Computed values

Task: estimate the RPBE on r²SCAN+rVV10 geometries result for one Li atom on free-standing monolayer 1H-MoS2 with two S vacancies, one in each face and as close as they can be, at 6% biaxial tension (remark: not checked against measurements).
Answer: ΔE‡ for passage through the sheet, relative to the landing site 1.83 eV

Task: estimate the DFT (PBEsol) result for Hf0.5Zr0.5O2 in the tetragonal P42/nmc structure with Ba replacing 3.12% of the cations, charge-balanced by vacancies on 1.56% of the O sites (coherent with the (001) plane of the polar phase at +2% biaxial strain, in its own most stable orientation, one SQS supercell (Zr16Hf15BaO63)) (remark: the same calculation in r2SCAN+rVV10 missed its lab check; the tetragonal cell is distorted, and is tetragonal only on average).
Answer: ΔE vs. polar Pca21 film 50.1 meV per formula unit